Computed values

compound; space group; method; bulk modulus [GPa]
ilmenite-type ZnSnO3; R-3; PBE; 142
ordered Sc₀.₅In₀.₅N; P4/mmm; PBEsol; 192